First-principles data

HSE06 hybrid DFT gives SnGeO4 (space group I41md) (remark: doubtful: it includes the strain energy of another functional's geometry) an E_mix (ref. GeO₂ and SnO₂, both P42/mnm) of 49.54 meV per atom.